Simulation summary

| Compound | Space group | Case | Functional | Result |
|---|---|---|---|---|
| Ti5In2Sb | Fmmm | - | r²SCAN+rVV10 | bulk modulus B 109 GPa |
| Ge2MoO6 | C2/c | - | DFT (HSE06) | HSE06 generalized Kohn–Sham gap underlying the G₀W₀ calculation 1.77 eV |
| Cr2Rh5 | C2/c | (110) surface | DFT-r2SCAN | WF 4.6 eV |
| KLiF2 | C2/c | - | the RPA on the volume (on r²SCAN's orbitals) | RPA equilibrium volume 14.07 A^3/atom |